According to r²SCAN-D4//PBE0-D3(BJ), the gas-phase reaction TiMe4 + NH3 → TiMe3(NH2) + CH4 (remark: not checked against measurements; the barrier from the reactants' complex may be much higher) has a one-step activation enthalpy at 298 K relative to the separated reactants of 43.2 kJ/mol. At the ωB97M-V//ωB97X-D3(BJ) level, the gas-phase addition Mo((CH3)3CN)2(N(CH3)2)2 + H2 → MoH((CH3)3CNH)((CH3)3CN)(N(CH3)2)2 (remark: not checked against measurements) shows an activation enthalpy ΔH‡ at 298 K for the singlet pathway from isolated reactants of 160.4 kJ/mol.